First-principles data

formula & system & method & remark & Bader charge of the attacked Ti [e] & Bader charge of the leaving O [e] & Bader charge of the molecule's O [e] & Bader charge of the transferred H [e] \\
\hline
amorphous TiO2 & reaction Ti-O + H2O → Ti-OH + H-O of one molecule with one Ti-O bond, at one 1.77 Å bond picked as typical, with the attacked Ti bonded to 6 O, and the leaving O to 2 Ti at an angle of 155° to the bond, with the molecule beside it, before it reacts & r2SCAN+rVV10 & a learned potential made the glass; other bonds change too & 2.28 & -1.17 & -1.27 & 0.64 \\